Computed values

the reaction CH2C* → CH2* + C* on Si-terminated HfSi(210) (axes b < c < a) was studied in rev-vdW-DF2 (remark: not checked against measurements; the surface itself rearranges), where its reaction energy with each species adsorbed separately equals 0.77 eV.